First-principles data

HISS run on CrBiTe2 (No. 166) finished: net magnetization = 0.00 Bohr magnetons per atom